Calculated properties

compound; case; method; remark; energy relative to the polar form [meV per 5-atom cell]
In2Se3 monolayer (α-In2Se3 type); at -1% biaxial strain, in a form that is polar, but stacked as AbBaC, on the polar form's lattice; r2SCAN meta-GGA; not checked against measurements; 7.67
an α-In2Se3-type monolayer of Ga2Se3; in a form with sixfold metals and the middle anion centred (AbCaB), on the polar form's lattice; r2SCAN meta-GGA; not checked against measurements; 518.63